DFT results

| crystal | symmetry | functional | volume [Å³/atom] |
|---|---|---|---|
| zirconium molybdenum oxide (ZrMoO4) | Cmmm | r2SCAN | 12.2 |